Crystal & Space group & Functional & Photon energy hν at the 1 per micron onset of direct absorption [eV] & Computed offset of the absorption onset above the band gap [eV] & Photon energy hν at the 10 per micron onset of direct absorption [eV] & α at 589 nm (direct transitions only) [per μm] & Maximum theoretical PV efficiency for a 0.5-micrometer-thick absorber (direct absorption only) [%] \\
\hline
trigonal CaInAlF$_6$ & P312 & r2SCAN shifted to the HSE06 gap & 5.26 & 0.14 & 5.29 & 0.00 & 0.0 \\
C7H6Cl2N2S & P-1 & r2SCAN+rVV10 shifted to the HSE06 gap & 4.34 & 0.18 & 4.44 & 0.00 & 0.0 \\
rhombohedral Cs$_8$HBr$_4$Cl$_3$ & R$\bar{3}$m & r2SCAN+rVV10 shifted to the HSE06 gap & 4.37 & 0.27 & 5.31 & 0.00 & 0.0 \\
rhombohedral BaBe$_2$VF$_8$ & R$\bar{3}$ & r2SCAN+U shifted to the HSE06 gap & 8.60 & 3.89 & 10.25 & 0.00 & 0.0 \\
trigonal CaMn(SO$_4$)$_2$ & P$\bar{3}$m1 & r2SCAN+U shifted to the HSE06 gap & 7.23 & 1.08 & 7.46 & 0.00 & 0.0 \\
monoclinic KCuFe(PO$_4$)$_2$ & P2$_1$/c & r2SCAN+U shifted to the HSE06 gap & 3.86 & 0.01 & 4.15 & 0.00 & 0.1 \\
monoclinic LiFeF$_3$ & P2$_1$/m & r2SCAN+U shifted to the HSE06 gap & 6.26 & 2.51 & 8.08 & 0.00 & 0.0 \\
monoclinic NiS$_3$O$_9$ & Cc & r2SCAN+U shifted to the HSE06 gap & 3.69 & 0.11 & 4.60 & 0.00 & 0.5 \\
PbSn2Br6 & R-3m & r2SCAN+rVV10 shifted to the HSE06 gap & 3.09 & 0.38 & 3.56 & 0.00 & 3.8 \\
Pb2HgS2I2 & C2/m & r2SCAN+rVV10 shifted to the HSE06 gap & 2.98 & 0.13 & 3.24 & 0.00 & 4.6 \\
trigonal CsInGeCl$_6$ & P312 & r2SCAN+rVV10 shifted to the HSE06 gap & 4.16 & 0.22 & 5.15 & 0.00 & 0.0 \\
rhombohedral (S$_8$)$_3$(AsI$_3$) & R3m & r2SCAN+rVV10 shifted to the HSE06 gap & 3.28 & 0.41 & 3.48 & 0.00 & 2.0 \\